Simulation summary

At the r2SCAN level, TaRh₂Ir [P4/mmm] shows an average Ta Bader charge of 1.67 e, an average Rh Bader charge of -0.43 e and an average Ir Bader charge of -0.81 e. At the r2SCAN level, Ta₃Nb₄Mo₂ [C2/m] shows an average Ta Bader charge of 0.13 e, an average Nb Bader charge of 0.15 e and an average Mo Bader charge of -0.51 e. At the r2SCAN level, LaYb4O(BO3)3 [Cm] shows an average La Bader charge of 2.10 e, an average Yb Bader charge of 1.67 e, an average B Bader charge of 2.38 e and an average O Bader charge of -1.60 e. At the r²SCAN+rVV10 level, K₅AgBr₆ [C2/m] shows an average K Bader charge of 0.83 e, an average Ag Bader charge of 0.55 e and an average Br Bader charge of -0.78 e. At the r2SCAN level, BaCdPF [P4/nmm] shows an average Ba Bader charge of 1.58 e, an average Cd Bader charge of 0.50 e, an average P Bader charge of -1.22 e and an average F Bader charge of -0.86 e. At the r2SCAN level, Ca₃MgS₄ [P4/mmm] shows an average Ca Bader charge of 1.51 e, an average Mg Bader charge of 1.71 e and an average S Bader charge of -1.56 e. At the r²SCAN+rVV10 level, CsK₂Hg₂Br₇ [I4/mmm] shows an average Cs Bader charge of 0.87 e, an average K Bader charge of 0.88 e, an average Hg Bader charge of 0.76 e and an average Br Bader charge of -0.59 e. According to r²SCAN+rVV10, LiAgCaBr4 [Imma] has an average Li Bader charge of 0.91 e, an average Ag Bader charge of 0.51 e, an average Ca Bader charge of 1.56 e and an average Br Bader charge of -0.74 e. According to r2SCAN, La2Au4ZnBi [P-3m1] has an average La Bader charge of 1.67 e, an average Au Bader charge of -0.89 e, an average Zn Bader charge of 0.33 e and an average Bi Bader charge of -0.13 e. At the r²SCAN+rVV10 level, Eu₄OI₆ [P6₃mc] shows an average Eu Bader charge of 1.49 e, an average O Bader charge of -1.44 e and an average I Bader charge of -0.75 e. At the r2SCAN level, Sc₄ZrAl₅ [P4/mmm] shows an average Sc Bader charge of 1.27 e, an average Zr Bader charge of 0.77 e and an average Al Bader charge of -1.17 e. According to r²SCAN+rVV10, Cs₃Rb₃MgCl₈ [R3̄m] has an average Cs Bader charge of 0.86 e, an average Rb Bader charge of 0.86 e, an average Mg Bader charge of 1.75 e and an average Cl Bader charge of -0.86 e. At the r2SCAN level, CrCoB [Pnma] shows an average Cr Bader charge of 0.98 e, an average Co Bader charge of -0.26 e and an average B Bader charge of -0.72 e. According to r2SCAN, BaMg₂Au₂Ga₂ [R3̄m] has an average Ba Bader charge of 1.26 e, an average Mg Bader charge of 1.55 e, an average Au Bader charge of -2.01 e and an average Ga Bader charge of -0.17 e. According to r2SCAN, La₃CuAl [C2/m] has an average La Bader charge of 0.88 e, an average Cu Bader charge of -1.31 e and an average Al Bader charge of -1.34 e. At the r²SCAN+rVV10 level, C₁₁H₇ClFN₃O [P1̄] shows an average C Bader charge of 0.33 e, an average H Bader charge of 0.17 e, an average O Bader charge of -1.22 e, an average N Bader charge of -0.88 e, an average Cl Bader charge of -0.23 e and an average F Bader charge of -0.69 e. According to r2SCAN, Cu₄ZnAl₃ [Pmma] has an average Cu Bader charge of -0.96 e, an average Zn Bader charge of -0.05 e and an average Al Bader charge of 1.30 e. At the r2SCAN level, La₃Ni₃Al₂ [Pnma] shows an average La Bader charge of 1.20 e, an average Ni Bader charge of -1.87 e and an average Al Bader charge of 1.01 e. According to r2SCAN, YPt₂Sn [P2₁/m] has an average Y Bader charge of 1.83 e, an average Pt Bader charge of -1.25 e and an average Sn Bader charge of 0.67 e. At the r²SCAN+rVV10 level, C₃₀H₃₄ [P1̄] shows an average C Bader charge of -0.01 e and an average H Bader charge of 0.01 e. According to r²SCAN+U, ordered Sr₀.₇₅Ca₀.₂₅VO₃ [Cm] has an average Sr Bader charge of 1.63 e, an average Ca Bader charge of 1.64 e, an average V Bader charge of 2.20 e and an average O Bader charge of -1.28 e. According to r²SCAN+rVV10, BiCl₂F [Immm] has an average Bi Bader charge of 1.96 e, an average Cl Bader charge of -0.60 e and an average F Bader charge of -0.77 e. According to r2SCAN, glaserite-type K₃TmV₂O₈ has an average K Bader charge of 0.87 e, an average Tm Bader charge of 2.25 e, an average V Bader charge of 2.24 e and an average O Bader charge of -1.17 e. According to r²SCAN+U, BaNp₆F₂₅ [R3̄m] has an average Ba Bader charge of 1.83 e, an average Np Bader charge of 2.83 e and an average F Bader charge of -0.75 e. According to r2SCAN, Y₁₀OsAl₃ [P6₃/mmc] has an average Y Bader charge of 1.00 e, an average Os Bader charge of -3.36 e and an average Al Bader charge of -1.92 e. At the r2SCAN level, Na₃Ag₅Cl₈ [R3̄m] shows an average Na Bader charge of 0.88 e, an average Ag Bader charge of 0.62 e and an average Cl Bader charge of -0.72 e. At the r²SCAN+rVV10 level, ordered W₀.₅Mo₀.₅Te₀.₅Se₁.₅ [P3m1] shows an average W Bader charge of 1.19 e, an average Mo Bader charge of 0.84 e, an average Te Bader charge of -0.29 e and an average Se Bader charge of -0.58 e. According to r²SCAN+U, ZnFeO₃ [P1̄] has an average Zn Bader charge of 1.41 e, an average Fe Bader charge of 1.96 e and an average O Bader charge of -1.12 e. According to r2SCAN, NbV2Mo6 [P-1] has an average Nb Bader charge of 0.36 e, an average V Bader charge of 0.54 e and an average Mo Bader charge of -0.24 e. At the r2SCAN level, Nd₂Ni₁₂P₇ [P6̄] shows an average Nd Bader charge of 1.55 e, an average Ni Bader charge of 0.11 e and an average P Bader charge of -0.63 e. At the r2SCAN level, ordered Sr₀.₅Ca₀.₅ClF [P4/nmm] shows an average Sr Bader charge of 1.67 e, an average Ca Bader charge of 1.68 e, an average Cl Bader charge of -0.82 e and an average F Bader charge of -0.86 e. According to r2SCAN, Tm(SeO3)Cl [Pnma] has an average Tm Bader charge of 2.26 e, an average Se Bader charge of 2.15 e, an average Cl Bader charge of -0.77 e and an average O Bader charge of -1.22 e.